Simulation summary

TiN [Fm-3m], nickel substitutional on titanium (NiTi), rich limits set by the pure elements or spontaneous vacancies, ignoring other compounds / PBEsol on r2SCAN geometries (remark: not checked against measurements; may not be converged with the cell's size) / solution energy (Ti-rich, Ni from bulk Ni) 3.80 eV / solution energy (N-rich, Ni from bulk Ni) 1.27 eV
W [Im-3m], bromine in an interstitial position (Br_i), most stable site, Br next to 5 W, host W displaced off the lattice sites, Br taken from HBr with release of H2 / PBEsol on rescaled r2SCAN geometries (remark: not checked against measurements; the small cell strains the interstitial, raising its energy) / solution energy (without zero-point energy) 11.19 eV / solution energy (with zero-point energy from r2SCAN) 11.22 eV
ScAl3 [Pm-3m], germanium substitutional on scandium (GeSc), rich limits set by the pure elements or spontaneous vacancies, ignoring other compounds / optB86b-vdW on r2SCAN geometries (remark: not checked against measurements) / solution energy (Al-rich, Ge from bulk Ge) 1.23 eV / solution energy (Sc-rich, Ge from bulk Ge) 3.15 eV
RuSi [Pm-3m], F trapped at a vacancy of Ru, F next to 3 Si and 1 Ru, including the vacancy's formation, F taken from HF with release of H2, removed Ru referred to the pure element / PBEsol on rescaled r2SCAN geometries (remark: not checked against measurements) / solution energy (without zero-point energy) 4.39 eV / solution energy (with zero-point energy from r2SCAN) 4.32 eV
Nb [Im-3m], ruthenium in an interstitial position (Ru_i) / PBEsol on r2SCAN geometries (remark: not checked against measurements) / solution energy (against bulk Ru) 2.77 eV
TaN [P-6m2], bound He–vacancy pair, with the vacancy on the Ta site,, He next to 6 N and 8 Ta, including the vacancy's formation, He taken from He gas, removed Ta referred to the pure element / r2SCAN+rVV10 on rescaled r2SCAN geometries (remark: not checked against measurements) / solution energy (without zero-point energy) 4.88 eV / solution energy (with zero-point energy from r2SCAN) 4.97 eV
AlRu [Pm-3m], bound P–vacancy pair, with the vacancy on the Al site,, P next to 8 Ru and 6 Al, including the vacancy's formation, P taken from PH3 with release of H2, removed Al referred to the pure element / r2SCAN (remark: not checked against measurements) / solution energy (without zero-point energy) -0.14 eV / solution energy (with zero-point energy) -0.33 eV
Ti3SiC2 [P63/mmc], Al on Ti's site, the lowest of the inequivalent sites / RPBE on r2SCAN geometries (remark: not checked against measurements) / solution energy (against bulk Al and bulk Ti) 2.21 eV
densified amorphous SiO2, one H2O molecule, at one cell's lowest site, centred 2.06 Å from the nearest atom of the undisturbed glass, closest contact H to O 1.47 Å / rev-vdW-DF2 on r2SCAN+rVV10 geometries (remark: not checked against measurements; the glass is a bond-switching model) / solution energy (from the free gas, negative if bound) -0.31 eV
an extra Y atom in hydrogenated amorphous silicon carbonitride (SiCN:H) with 39% H, charge +3, Fermi level at mid-gap, mean over cells' lowest sites / r2SCAN (remark: not checked against measurements; the glass is a bond-switching model; the glass settled further in some cells) / solution energy (against bulk Y) 2.75 eV / solution energy (against a free Y atom) -1.36 eV
bridged organosilica glass (SiCOH) with 25% CH2 and 75% O bridges (simulated as Si32C16O48H32), one NO molecule, at one cell's lowest site, centred 2.94 Å from the nearest atom of the undisturbed glass, closest contact N to H 2.64 Å / rev-vdW-DF2 on r2SCAN+rVV10 geometries (remark: not checked against measurements; the glass is a bond-switching model; the search can miss sites where the gas takes an electron or reacts) / solution energy (from the free gas, negative if bound) -0.33 eV
TiSi2 [Cmcm], bound O–vacancy pair, with the vacancy on the Si site,, the lowest of the inequivalent Si sites, O next to 1 Si and 2 Ti, including the vacancy's formation, O taken from H2O with release of H2, removed Si referred to the pure element / r2SCAN (remark: not checked against measurements) / solution energy (without zero-point energy) 1.32 eV / solution energy (with zero-point energy) 1.09 eV
Mo2N [I4_1/amd], tantalum substitutional on molybdenum (TaMo), rich limits set by the pure elements or spontaneous vacancies, ignoring other compounds / PBEsol on r2SCAN geometries (remark: not checked against measurements; the host's order may not be its lowest; the perfect host can distort, which makes this less sure) / solution energy (Mo-rich, Ta from bulk Ta) -1.37 eV / solution energy (N-rich, Ta from bulk Ta) -1.67 eV
Pd2Si [P-62m], bound H–vacancy pair, with the vacancy on the Si site,, the lowest of the inequivalent Si sites, H next to 3 Pd, including the vacancy's formation, H taken from H2 gas, removed Si referred to the pure element / PBEsol on rescaled r2SCAN geometries (remark: not checked against measurements) / solution energy (without zero-point energy) 2.71 eV / solution energy (with zero-point energy from r2SCAN) 2.73 eV
added Nb atom in a-Ru50Ta50, relaxed from the largest voids, mean over sites / RPBE on r2SCAN geometries (remark: not checked against measurements; a learned potential made the glass) / solution energy (against bulk Nb) 0.68 eV
amorphous-phase Si3N4, one N2 molecule, at one cell's lowest site, centred 2.43 Å from the nearest atom of the undisturbed glass, closest contact N to Si 2.16 Å / rev-vdW-DF2 on r2SCAN+rVV10 geometries (remark: not checked against measurements; a learned potential made the glass; for the intact gas, which may also react with the glass) / solution energy (from the free gas, negative if bound) 1.29 eV
MoSi2 [I4/mmm], ruthenium substitutional on silicon (RuSi) / PBEsol on r2SCAN geometries (remark: not checked against measurements; may not be converged with the cell's size) / solution energy (against bulk Ru and bulk Si) 3.62 eV
Co [Fm-3m], O bound to a monovacancy, ferromagnetic, O next to 5 Co, including the vacancy's formation, O taken from H2O with release of H2 / PBEsol on rescaled RPBE geometries (remark: not checked against measurements) / solution energy (without zero-point energy) 3.18 eV / solution energy (with zero-point energy from RPBE) 2.96 eV
CuAl2 [I4/mcm], N trapped at a vacancy of Al, N next to 4 Al, including the vacancy's formation, N taken from NH3 with release of H2, removed Al referred to the pure element / RPBE on rescaled r2SCAN geometries (remark: not checked against measurements) / solution energy (without zero-point energy) 1.10 eV / solution energy (with zero-point energy from r2SCAN) 0.70 eV
a-SiCN:H (21 at.% H, Si46N32C26H28), one CH4 molecule, at one cell's lowest site, centred 2.3 Å from the nearest atom of the undisturbed glass, closest contact H to H 1.98 Å / rev-vdW-DF2 on r2SCAN+rVV10 geometries (remark: not checked against measurements; the glass is a bond-switching model; for the intact gas, which may also react with the glass) / solution energy (from the free gas, negative if bound) -0.07 eV
added Ge atom in a-TaN, relaxed from the largest voids, mean over sites / r2SCAN (remark: not checked against measurements; a learned potential made the glass; the glass settled further at some sites) / solution energy (against bulk Ge) 1.39 eV
NiSi [Pnma], bound Cl–vacancy pair, with the vacancy on the Ni site,, Cl next to 5 Ni and 1 Si, one Si atom moved from its own site to a site of Ni, including the vacancy's formation, Cl taken from HCl with release of H2, removed Ni referred to the pure element / PBEsol on rescaled r2SCAN geometries (remark: not checked against measurements) / solution energy (without zero-point energy) 5.53 eV / solution energy (with zero-point energy from r2SCAN) 5.52 eV
phosphorus-doped oxide (PSG) with 1 P per 8 Si (Si32P4O74 cell), one He atom, at one cell's lowest site, centred 3.26 Å from the nearest atom of the undisturbed glass, closest contact He to O 3.26 Å / rev-vdW-DF2 on r2SCAN+rVV10 geometries (remark: not checked against measurements; the glass is a bond-switching model) / solution energy (from the free gas, negative if bound) -0.07 eV
AlNi [Pm-3m], carbon in an interstitial position (C_i), most stable site, C taken from CH4 with release of H2 / PBEsol on rescaled r2SCAN geometries (remark: not checked against measurements) / solution energy (without zero-point energy) 4.31 eV / solution energy (with zero-point energy from r2SCAN) 3.77 eV